Within rev-vdW-DF2, the reaction Ni(iPr-amd)2* → Ni(iPr-amd)* + iPr-amd* on Al/Ni-terminated NiAl(110) precovered with 21.9 Ni per nm² (1.64 nm² cell, iPr-amd: N,N'-diisopropylacetamidinate) (remark: the barrier may be far too high, as the path may not begin at the reactant's lowest pose; the surface itself rearranges; the program warned about an electronic state) is found to have a Ni-N distance in the transition state (breaking bond) of 2.43 Å, a magnitude of the transition state's imaginary frequency (rigid slab) of 38 cm-1, a net Bader charge on the adsorbate in the transition state of -0.46 e and a zero-point correction to the forward barrier of 0.02 eV.